quartz (silicon(IV) oxide) (space group P3221, No. 154), Ge–F complex (Ge_Si–F_O), lowest formation energy configuration for each q | r2SCAN (remark: not checked against measurements) | algebraically smallest eigenvalue of P_ij, the elastic dipole tensor, in the -1 charge state with E_F at the valence-band edge (positive if the crystal expands) -1.3 eV | middle of the three eigenvalues of the elastic dipole P, charge state q = -1, Fermi level pinned at the VBM, P > 0 for expansion -0.2 eV | most positive principal value of the elastic dipole tensor for charge state -1, Fermi level pinned at the VBM (positive for an expansive defect) 5.7 eV
4H-carborundum, N–As complex (N_C–As_Si), lowest formation energy configuration for each q | r2SCAN (remark: the pair may not be bound; not checked against measurements) | algebraically smallest eigenvalue of P_ij, the elastic dipole tensor, in the +2 charge state with E_F at the valence-band edge (positive if the crystal expands) -5.9 eV | middle of the three eigenvalues of the elastic dipole P, charge state q = +2, Fermi level pinned at the VBM, P > 0 for expansion 2.9 eV | most positive principal value of the elastic dipole tensor for charge state +2, Fermi level pinned at the VBM (positive for an expansive defect) 3.6 eV
monoclinic hafnium(IV) oxide (space group P21/c, No. 14), vacancy–Ti complex (V_O–Ti_Hf), lowest formation energy configuration for each q | HSE06 (remark: the supercell may bias an open shell's anisotropy; not checked against measurements) | minimum principal component of the elastic dipole tensor for q = 0 (positive = expansive) -7.7 eV | intermediate eigenvalue of the elastic dipole tensor in charge state 0 (positive for lattice expansion) -4.5 eV | maximum eigenvalue of the elastic dipole tensor P_ij for q = 0 (positive = expansive) -2.8 eV
m-zirconium(IV) oxide, N–Ge complex (N_O–Ge_Zr), lowest formation energy configuration for each q | DD-r2SCAN (remark: not checked against measurements) | algebraically smallest eigenvalue of P_ij, the elastic dipole tensor, in the +1 charge state with E_F at the valence-band edge (positive if the crystal expands) -5.2 eV | middle of the three eigenvalues of the elastic dipole P, charge state q = +1, Fermi level pinned at the VBM, P > 0 for expansion -3.3 eV | most positive principal value of the elastic dipole tensor for charge state +1, Fermi level pinned at the VBM (positive for an expansive defect) 1.9 eV
alpha-aluminum(III) oxide, Mg–Mg complex (Mg_Al–Mg_Al), lowest formation energy configuration for each q | HSE06 (remark: the spin is unsure; the supercell may bias an open shell's anisotropy; not checked against measurements) | algebraically smallest eigenvalue of P_ij, the elastic dipole tensor, in the +1 charge state with E_F at the valence-band edge (positive if the crystal expands) 12.9 eV | middle of the three eigenvalues of the elastic dipole P, charge state q = +1, Fermi level pinned at the VBM, P > 0 for expansion 18.4 eV | most positive principal value of the elastic dipole tensor for charge state +1, Fermi level pinned at the VBM (positive for an expansive defect) 25.1 eV
gallium mononitride, Cd–Ca complex (Cd_Ga–Ca_Ga), lowest formation energy configuration for each q | DD-r2SCAN (remark: not checked against measurements) | algebraically smallest eigenvalue of P_ij, the elastic dipole tensor, in the -1 charge state with E_F at the valence-band edge (positive if the crystal expands) 21.8 eV | middle of the three eigenvalues of the elastic dipole P, charge state q = -1, Fermi level pinned at the VBM, P > 0 for expansion 27.0 eV | most positive principal value of the elastic dipole tensor for charge state -1, Fermi level pinned at the VBM (positive for an expansive defect) 27.3 eV
aluminium nitride, Ca–C complex (Ca_Al–C_N), lowest formation energy configuration for each q | DD-r2SCAN (remark: not checked against measurements) | algebraically smallest eigenvalue of P_ij, the elastic dipole tensor, in the -1 charge state with E_F at the valence-band edge (positive if the crystal expands) 9.3 eV | middle of the three eigenvalues of the elastic dipole P, charge state q = -1, Fermi level pinned at the VBM, P > 0 for expansion 29.4 eV | most positive principal value of the elastic dipole tensor for charge state -1, Fermi level pinned at the VBM (positive for an expansive defect) 29.4 eV